We ran r2SCAN on Fe replacing Ni (Fe_{Ni}) in wolframite NiWO4 (1 in 4) (remark: doubtful: it includes the strain energy of another functional's geometry) and found that its energy of substitution is -0.25 eV.
When Zn replacing Cu (Zn_{Cu}) (4-fold site) in Ca2MgCu3As4 in No. 115 (1 in 12) is calculated with SevenNet-l3i5 (machine-learned potential), the energy of substitution is -0.17 eV.